| crystal | symmetry | case | method | remark | interstitial S–vacancy binding energy without zero-point correction (positive = attractive) [eV] | zero-point-corrected vacancy binding energy E_bind of interstitial S (ZPE from r2SCAN, positive when binding is favorable) [eV] |
|---|---|---|---|---|---|---|
| NiAl | Pm-3m | S trapped at a vacancy of Ni, S next to 8 Al and 6 Ni | r²SCAN+rVV10 on rescaled r²SCAN geometries | not checked against measurements | 2.79 | 2.84 |